DFT results

intermetallic Hf4CoCu3 (space group #25) / DFT-PBEsol / average DOS within approximately ±0.2 eV of the Fermi level 0.928 states/eV per atom
manganese osmium silicide (Mn2OsSi) (space group #216) / DFT-PBEsol / formation enthalpy -0.31 eV per atom
MoTiSSe3 (space group #6) / vdW-DF2 (remark: doubtful: it includes the strain energy of another functional's geometry) / formation enthalpy -0.76 eV per atom
intermetallic V5RhIn2 (space group #115) / DFT-PBEsol / atomic volume 14.7 Å3/atom
intermetallic Rh3Co4Ti (space group #25), same cell size and shape as Rh3Co4Ni / DFT-PBEsol / average DOS within approximately ±0.2 eV of the Fermi level 1.056 states/eV per atom / spin polarization around the Fermi energy 0.90 % / maximum site-projected spin moment 1.641 Bohr magnetons
intermetallic Sc3Pd2GaSn3 (space group #174) / MACE-MPA-0 (machine-learned potential) (remark: without LO-TO splitting) / highest-frequency Γ mode without LO–TO splitting 195 cm-1
Hf2Zr2S5Se3 (space group Pm), +3% shear strain between [100] and [010] / DFT (LDA) / harmonic average of the effective mass of holes over crystal directions 0.256 m_0
VTi2Si2C5 (space group P3m1), +3% biaxial strain in the (11-20) plane / DFT-PBEsol / relative change in the (11-20) interplanar spacing -1.984 %
beta-V2O5 (space group P21/m), +2% biaxial strain in the (001) plane, other dimensions held / rev-vdW-DF2 (remark: doubtful) / CBM effective mass 1.14 m_0
powellite (CaMoO4), ε_biax = +0.8% in the (100) plane / DFT-r2SCAN / harmonic average of the effective mass of holes over crystal directions 2.155 m_0 / elastic strain energy 0.536 meV per atom / average in-plane stress (σ_xx + σ_yy)/2 (tensile > 0) 1.076 GPa
HfVSe3Te (space group #6), same cell size and shape as HfTaSe3Te / r2SCAN+rVV10 / mean nearest-neighbour (NN) spacing 2.604 Å / mean bond length between the V site and its 6 nearest neighbours 2.610 Å
CaTiH6 (space group R-3m) / DFT-PBEsol (remark: doubtful: it relaxed to a cell whose proportions differ from the given one's by over 8%) / single-crystal elastic constant C11 59.14 GPa / single-crystal elastic constant C12 22.60 GPa / single-crystal elastic constant C13 25.96 GPa / single-crystal elastic constant C33 179.0 GPa / single-crystal elastic constant C44 11.41 GPa
Ti3TaCN (space group #38) / DFT-HSE06 / theoretical band gap 0.00 eV
C36H30N4 (space group #2) / B1WC / theoretical band gap 1.28 eV
ordered In0.5Al0.5Cl3 (space group #5), +0.5% strain applied along the [100] axis / DD-PBE0 / theoretical minimum vertical band gap 6.714 eV / 50th-percentile optical transition energy 12.50 eV
La4InSbSe2 (space group #10) / SevenNet-l3i5 (machine-learned potential) / bulk modulus K 55 GPa